1. the reaction CH3CH(CH3)OH* → CH3C(CH3)OH* + H* on Ru(0001) precovered with 2.9 CH2CHCH2 per nm², 1.02 nm² cell: harmonic transition-state theory on r2SCAN+rVV10//rev-vdW-DF2 (remark: the same calculation in rev-vdW-DF2 missed its lab check on clean surfaces' barriers; may be too fast, as any rise to the separated fragments isn't counted) decadic logarithm of the forward rate coefficient in s⁻¹ at 200 °C 3.6, decadic logarithm of the forward rate coefficient in s⁻¹ at 300 °C 5.1, decadic logarithm of the forward rate coefficient in s⁻¹ at 400 °C 6.1
2. the reaction MoI4* + SiI3* → MoI3* + SiI4* on Mo/Si-terminated tetragonal MoSi2(110): harmonic transition-state theory on RPBE//rev-vdW-DF2 (remark: close to its periodic image, so may depend on the cell's size; no saddle was found on the path) log10 of the forward rate constant in s⁻¹ at 200 °C, per site at unit coverages 0.3, log10 of the forward rate constant in s⁻¹ at 300 °C, per site at unit coverages 2.7, log10 of the forward rate constant in s⁻¹ at 400 °C, per site at unit coverages 4.3, log10 of the reverse reaction rate per site in s⁻¹ at unit coverages and 300 °C 11.1
3. the reaction Mo(CH2CHCH2)Cp(CO)2* + O* → Mo(CH2CHCH2)(CO)2* + cyclo[CH(O)CHCHCHCH]* on Mo(110) precovered with 9.1 O per nm², 1.75 nm² cell: harmonic transition-state theory on optB88-vdW//rev-vdW-DF2 (remark: the same calculation in rev-vdW-DF2 missed its lab check on clean surfaces' barriers; the layer rearranges into a higher form than its reference, and a lower one may exist; the barrier may be too low, as DFT didn't follow the whole path; only an estimate, as no saddle converged; may be too fast, as any rise to the separated fragments isn't counted) log10 of the forward rate constant in s⁻¹ at 200 °C, per site at unit coverages -21.6, log10 of the forward rate constant in s⁻¹ at 300 °C, per site at unit coverages -15.3, log10 of the forward rate constant in s⁻¹ at 400 °C, per site at unit coverages -10.9
4. the reaction H2O* → OH* + H* on Rh(211) precovered with 5.6 Cl per nm², 1.07 nm² cell: harmonic transition-state theory on r2SCAN+rVV10//rev-vdW-DF2 (remark: the same calculation in rev-vdW-DF2 missed its lab check on clean surfaces' barriers; the slab's lower magnetic state isn't used) decadic logarithm of the forward rate coefficient in s⁻¹ at 200 °C 1.7, decadic logarithm of the forward rate coefficient in s⁻¹ at 300 °C 3.7, decadic logarithm of the forward rate coefficient in s⁻¹ at 400 °C 5.0, log10 of the reverse reaction rate per site in s⁻¹ at unit coverages and 300 °C 6.9, log₁₀ of the reaction probability per gas-surface collision at 300 °C, without blocking by the layer -4.6
5. the reaction IrF6* → IrF5* + F* on Ir(211) precovered with 11.0 F per nm², 1.09 nm² cell: harmonic transition-state theory on rev-vdW-DF2 (remark: this method missed its lab check on clean surfaces' barriers; the layer rearranges into a higher form than its reference, and a lower one may exist; the barrier may be too high, as the path starts above the reactants' lowest state; a lower path, on which other bonds change too, may exist; may be too fast, as any rise to the separated fragments isn't counted) decadic logarithm of the forward rate coefficient in s⁻¹ at 200 °C 3.5, decadic logarithm of the forward rate coefficient in s⁻¹ at 300 °C 5.1, decadic logarithm of the forward rate coefficient in s⁻¹ at 400 °C 6.3
6. surface reaction Ni(CH3N(CH3)CH2CHN(CH3)CH3)Cl2(ads) → NiCl2(ads) + CH3N(CH3)CH2CHN(CH3)CH3(ads) on NiAl(110) with mixed Al/Ni termination: harmonic transition-state theory on RPBE//rev-vdW-DF2 decadic logarithm of the forward rate coefficient in s⁻¹ at 200 °C 13.0, decadic logarithm of the forward rate coefficient in s⁻¹ at 300 °C 13.1, decadic logarithm of the forward rate coefficient in s⁻¹ at 400 °C 13.1, log10 of the reverse reaction rate per site in s⁻¹ at unit coverages and 300 °C 10.9
7. reaction Cu(acac)* → Cu* + acac* on Al/Cu-terminated θ-CuAl2(101), acac: acetylacetonate: harmonic transition-state theory on r2SCAN+rVV10//rev-vdW-DF2 (remark: the same calculation in rev-vdW-DF2 missed its lab check on barriers; the surface itself rearranges; no saddle, as the path falls straight to the products) decadic logarithm of the forward rate coefficient in s⁻¹ at 200 °C 13.0, decadic logarithm of the forward rate coefficient in s⁻¹ at 300 °C 13.1, decadic logarithm of the forward rate coefficient in s⁻¹ at 400 °C 13.0, log10 of the reverse reaction rate per site in s⁻¹ at unit coverages and 300 °C 11.3
8. the reaction Hf(NH2)F2* + H* → Hf(NH2)F* + HF* on Hf/N-terminated HfN(100): harmonic transition-state theory on rev-vdW-DF2 (remark: this method missed its lab check on barriers; freeing the products takes more than this barrier; only an estimate, as no saddle converged; a reactant or product has no intact minimum) log10 of the forward rate constant in s⁻¹ at 200 °C, per site at unit coverages -15.3, log10 of the forward rate constant in s⁻¹ at 300 °C, per site at unit coverages -10.4, log10 of the forward rate constant in s⁻¹ at 400 °C, per site at unit coverages -7.0
9. formation of Si(CH3)2(OC(CH3)(CHC(CH3)(O)))* and CH3* from Si(CH3)3(OC(CH3)(CHC(CH3)(O)))* on the Pt(111) slab: harmonic transition-state theory on optB88-vdW//rev-vdW-DF2 (remark: the same calculation in rev-vdW-DF2 missed its lab check on barriers) decadic logarithm of the forward rate coefficient in s⁻¹ at 200 °C -1.1, decadic logarithm of the forward rate coefficient in s⁻¹ at 300 °C 1.0, decadic logarithm of the forward rate coefficient in s⁻¹ at 400 °C 2.5, log10 of the reverse reaction rate per site in s⁻¹ at unit coverages and 300 °C -7.8, log10 of the reactive sticking probability at 300 °C -2.6
10. ligand-loss step in which adsorbed Cu(CH3C(CH2)CH3) sheds its CH3C(CH2)CH3 ligand, which stays adsorbed, leaving Cu*, on η2-CuAl(001) terminated by both Al and Cu (axes b < c < a): harmonic transition-state theory on RPBE//rev-vdW-DF2 decadic logarithm of the forward rate coefficient in s⁻¹ at 200 °C 2.3, decadic logarithm of the forward rate coefficient in s⁻¹ at 300 °C 4.2, decadic logarithm of the forward rate coefficient in s⁻¹ at 400 °C 5.5, log10 of the reverse reaction rate per site in s⁻¹ at unit coverages and 300 °C 6.3
11. reaction Co(acac)2* → Co(CH3C(O)CHC(CH2)O)(acac)* + H* on Si-terminated CoSi2(111) precovered with 4.0 CH3 per nm², 1.49 nm² cell, acac: acetylacetonate: harmonic transition-state theory on rev-vdW-DF2 (remark: this method missed its lab check on clean surfaces' barriers; the surface itself rearranges; may be too fast, as any rise to the separated fragments isn't counted) decadic logarithm of the forward rate coefficient in s⁻¹ at 200 °C 10.0, decadic logarithm of the forward rate coefficient in s⁻¹ at 300 °C 10.8, decadic logarithm of the forward rate coefficient in s⁻¹ at 400 °C 11.3, log₁₀ of the reaction probability per gas-surface collision at 300 °C, without blocking by the layer 0.0
12. reaction ZrF* + H* → Zr* + HF* on Si-terminated ZrSi2(021) (axes c < a < b): harmonic transition-state theory on RPBE//rev-vdW-DF2 (remark: the saddle is only one stage's, and another may be higher; DFT didn't follow the whole path) log10 of the forward rate constant in s⁻¹ at 200 °C, per site at unit coverages -14.5, log10 of the forward rate constant in s⁻¹ at 300 °C, per site at unit coverages -9.6, log10 of the forward rate constant in s⁻¹ at 400 °C, per site at unit coverages -6.2, log10 of the reverse reaction rate per site in s⁻¹ at unit coverages and 300 °C 13.1
13. the reaction CH3F* → CH3* + F* on Al-terminated D023-ZrAl3(110): harmonic transition-state theory on RPBE//rev-vdW-DF2 decadic logarithm of the forward rate coefficient in s⁻¹ at 200 °C 8.2, decadic logarithm of the forward rate coefficient in s⁻¹ at 300 °C 9.0, decadic logarithm of the forward rate coefficient in s⁻¹ at 400 °C 9.6, log10 of the reverse reaction rate per site in s⁻¹ at unit coverages and 300 °C -11.6, log10 of the reactive sticking probability at 300 °C -6.3
14. decomposition of HI* to H* and I* on the (10-12) surface of TaSi2, Si-terminated and precovered with 6.5 I per nm², 1.53 nm² of surface per periodic cell: harmonic transition-state theory on RPBE//rev-vdW-DF2 (remark: the surface itself rearranges; an adsorbed state may be short-lived; the barrier may be too high, as the path starts above the reactants' lowest state; the layer rearranges into a higher form than its reference, and a lower one may exist; the search may have missed a lower arrangement of the layer) decadic logarithm of the forward rate coefficient in s⁻¹ at 200 °C -3.9, decadic logarithm of the forward rate coefficient in s⁻¹ at 300 °C -1.1, decadic logarithm of the forward rate coefficient in s⁻¹ at 400 °C 0.9
15. the reaction dmbd* → CH3C(CH)C(CH2)CH3* + H* on Al/Ru-terminated RuAl(110), dmbd: 2,3-dimethylbutadiene: harmonic transition-state theory on r2SCAN+rVV10//rev-vdW-DF2 (remark: the same calculation in rev-vdW-DF2 missed its lab check on barriers; the slab's lower magnetic state isn't used) decadic logarithm of the forward rate coefficient in s⁻¹ at 200 °C 11.8, decadic logarithm of the forward rate coefficient in s⁻¹ at 300 °C 12.0, decadic logarithm of the forward rate coefficient in s⁻¹ at 400 °C 12.2, log10 of the reverse reaction rate per site in s⁻¹ at unit coverages and 300 °C 7.7, log10 of the reactive sticking probability at 300 °C 0.0
16. fragmentation Ta(CH3)Cl2(a) → TaCl2(a) + CH3(a) on (10-11)-oriented ε-TaN with nitrogen termination: harmonic transition-state theory on optB88-vdW//rev-vdW-DF2 (remark: the same calculation in rev-vdW-DF2 missed its lab check on barriers) decadic logarithm of the forward rate coefficient in s⁻¹ at 200 °C 3.7, decadic logarithm of the forward rate coefficient in s⁻¹ at 300 °C 5.2, decadic logarithm of the forward rate coefficient in s⁻¹ at 400 °C 6.2, log10 of the reverse reaction rate per site in s⁻¹ at unit coverages and 300 °C 3.2